At the r²SCAN+rVV10 with HSE06 band edges level, Im-3m Ta(110) on P-4m2 AlGaAs2(100) [zincblende (110)] (remark: this method failed a lab check: a barrier's change between two metals on one substrate) shows an electron barrier height of 0.532 eV and a hole barrier height of 1.22 eV.